Simulation summary

DFT-LDA run on ordered K0.5Na1.5Te in P-4m2 finished: formation energy referenced to the Fm-3m phases of K2Te and Na2Te = 26.96 meV atom⁻¹